crystal; space group; case; theory; result
TiSnSb; Fddd; r2SCAN structure, axes a < b < c; LAK; ballistic conductance per area (across the (111) plane) 0.374 ×10¹⁵ S/m²
Chevrel-phase TlMo6Se8; -; relaxed using the r2SCAN functional; r2SCAN meta-GGA; "ballistic conductance per area (across the (0001) plane) 0.169 ×10¹⁵ S/m²; ballistic conductance per area (across the (10-10) plane) 0.150 ×10¹⁵ S/m²; ballistic conductance per area (across the (11-20) plane) 0.149 ×10¹⁵ S/m²; ballistic conductance per area (across the (10-11) plane) 0.152 ×10¹⁵ S/m²"